DFT results

amorphous InGaZnO4, Ga atom (bonded to 4 O; 3.87 Å from the defect) at interstitial H (charge +1; as a hydroxyl; nearest metals Ga at 2.5 Å, In at 2.6 Å, In at 2.8 Å, Zn at 2.8 Å and Ga at 2.8 Å); LAK on r2SCAN geometries (remark: such values missed their lab check; a learned potential made the glass); ⁷¹Ga NMR quadrupolar coupling parameter C_Q: -13.5 MHz
wurtzite gallium nitride, arsenic incorporated on the nitrogen sublattice, charge +1, spin 1/2, about C1 symmetry, nucleus: Ga with 3 N at 1.92 to 1.93 Å and 1 As at 2.28 Å, 2.28 Å from the atom with the most spin; PBEsol on HSE06 geometries (remark: the isotropic part lacks core polarization); ⁶⁹Ga isotropic hyperfine coupling: -32.5 MHz; dipolar hyperfine coupling T(⁶⁹Ga) (A∥ = A_iso + 2T): 1.72 MHz
monoclinic zirconia (P21/c), zirconium interstitial, charge +1, spin 1/2, about C1 symmetry, nucleus: Zr with 7 O at 2.05 to 2.28 Å, 5.32 Å from the atom with the most spin; PBEsol on HSE06 geometries; N↑ − N↓ in the atom's Voronoi cell: 0.007 electrons
zinc at the Σ3 (112)[1-10] symmetric tilt grain boundary in fcc copper, one solute per 0.63 nm² of boundary area; r2SCAN meta-GGA (remark: not checked against measurements); ΔE_seg,FS from substitutional bulk Cu, minimum-energy site on either fracture surface, negative if bound: -0.30 eV
α-Ga2O3 (R-3c), Sb on Ga's site, charge +2, no free-carrier scattering, 1e20 defects/cm³, averaged over directions; r2SCAN + T-matrix and Boltzmann transport (remark: this method missed its lab check on dopants that give free carriers; the defect's scattering is probably a little low); lattice thermal conductivity at room temperature with defect scattering from force-constant changes only: 15.5 W/mK
amorphous multicomponent oxide with In, Ga and Zn cations in a mole ratio of 5:1:3, O atom (bonded to 4 In; 3.89 Å from the defect) at an O vacancy (charge 0; the missing O was bonded to 3 In and 1 Zn; nearest metals In at 1.7 Å, In at 1.9 Å, Zn at 2.2 Å, In at 2.7 Å and In at 3.5 Å); LAK on r2SCAN geometries (remark: such values missed their lab check; a learned potential made the glass); ¹⁷O QCC (C_Q): 0.99 MHz
gaseous bis(tert-butylimido)bis(dimethylamido)molybdenum (Mo(NtBu)2(NMe2)2), C atom (bonded to 3 H and C; one of 6 alike), free molecule; r2SCAN ΔSCF on r2SCAN+rVV10 geometries (remark: its lab check passed, but lacked some of these elements); C 1s photoelectron peak position on a vacuum-referenced binding-energy scale calibrated with one experimental line: 289.88 eV; C 1s BE shift from C with 4 bonded H neighbors in CH4 vapor: -0.96 eV; initial-state contribution to the C 1s core-level shift relative to C bonded to 4 H in gas-phase CH4: 0.16 eV; final-state term of ΔBE(C 1s) vs. gas-phase CH4 (reference C bonded to 4 H): -1.12 eV
gas-phase reaction [Sc(SH)3]2 → 2 Sc(SH)3; a collision-limit estimate on r2SCAN-D4//PBE0-D3(BJ) (remark: not checked against measurements); upper-bound log10 k(p→∞) at 200 °C, with k in s⁻¹: -3.2; upper-bound log10 k(p→∞) at 300 °C, with k in s⁻¹: 0.9; upper-bound log10 k(p→∞) at 400 °C, with k in s⁻¹: 3.8
reaction TiCl* + H* → Ti* + HCl* on Al-terminated Al3Ti(110); harmonic transition-state theory on rev-vdW-DF2 (remark: this method missed its lab check on barriers); common logarithm of the rate constant of the back reaction in s⁻¹ per site, at 300 °C and unit coverages: 11.9
Al3Zr (Pm-3m), Cl substituting for Al in an off-center position; LAK + defect scattering theory (remark: not checked against measurements); Δρ0/c in the dilute limit: 16.5 μΩ cm per at.%
cubic tantalum carbide (Fm-3m), vacancy-mediated migration of aluminum, Ta-site substitutional–vacancy pair, vacancy also on the Ta site; PBEsol on r2SCAN geometries (remark: not checked against measurements; activation energies built on it missed their lab check); activation energy for migration in three dimensions: 5.23 eV; highest saddle-point energy for solute jumps, relative to the most stable solute–vacancy pair: 2.24 eV
dangling bond on a Si atom back-bonded to three Si atoms, with F added, near the interface between Si2N2O and Si(001), 1.0 Å on the silicon side of interface no. 2; HSE06 hybrid DFT (remark: one site in one model; the site was built around H, so may be tight; a lower structure may be missing; not checked against measurements); passivation reaction energy referenced to molecular F2 (EF at Si mid-gap, negative = exothermic): -4.56 eV; HF passivation energy E_pass with 1/2 H2 evolved (EF = Ev + Eg/2 of Si, exothermic if negative): -1.65 eV
α-Al2O3 (R-3c), Ga on Al's site, charge -2, Ga relaxed off the site, no free-carrier scattering, 1e20 defects/cm³, averaged over directions; HSE06 (partly with r2SCAN force constants) + T-matrix and Boltzmann transport (remark: the same calculation in r2SCAN missed its lab check on dopants that give free carriers; the defect's scattering is probably a little low; may not be converged in the phonon mesh); lattice thermal conductivity at room temperature with defect scattering from force-constant changes only: 28.3 W/mK
amorphous HfO2 film surface with an areal OH density of 6.7/nm², reaction Hf(NMe2)4 → HfC8H24N4(H)* (in which the surface's O-H bond parts, with what it took from the surface in brackets; Hf(NMe2)4 = tetrakis(dimethylamido)hafnium) at a full inhibitor layer of trimethoxy(propyl)silane (bound by Si(nPr)(OMe)3 + H* → SiC5H13O2* + CH4O; 2.5 per nm²), 1.19 nm² periodic slab, gas held at 10 Pa; transition-state theory on HSE06-D3(BJ)//r2SCAN+rVV10 (remark: not checked against measurements; an unconfirmed saddle; one patch of a glass that a learned potential made; the product can fall back, so it assumes a further step that takes 1 s; with estimated vibrations); log10(r_net / s⁻¹) per site at 150 °C, competing reactions neglected: -24.8; log10(r_net / s⁻¹) per site at 250 °C, competing reactions neglected: -24.0; log10(r_net / s⁻¹) per site at 350 °C, competing reactions neglected: -23.5
gaseous RhCp(CO)(N2); PBE0-D3(BJ); dipole moment: 2.40 D; HOMO energy level: -5.69 eV; theoretical E_gap (HOMO-LUMO): 4.61 eV; zero-point vibrational energy: 265.1 kJ mol⁻¹; standard molar entropy at 298 K: 407 J/(mol K); strongest IR band position (harmonic): 2095 cm^-1
N on O's site in amorphous In-Ga-Zn oxide (In:Ga:Zn = 1:4:1), at an O site originally bonded to Ga at 1.81 Å, Ga at 1.91 Å, In at 2.12 Å, Fermi level at the conduction band minimum, against ½N2 and ½O2; r2SCAN meta-GGA (remark: a learned potential made the glass; not checked against measurements, and a related check on crystals missed; a single hole may be bound too weakly; one site in one model); E^f (q = 0): 4.61 eV